Simulation summary

BiAsS3 in P21/c was studied in r2SCAN+rVV10, where its magnetic moment per atom equals 0.00 Bohr magnetons per atom. LiZn3PN4 in P-43m was studied in r²SCAN, where its magnetic moment per atom equals 0.00 Bohr magnetons per atom.